| formula | symmetry | case | theory | calculated band gap [eV] |
|---|---|---|---|---|
| RbCdSb | P4/nmm | -1.2% biaxial strain in the (001) plane | DFT-LDA | 0.00 |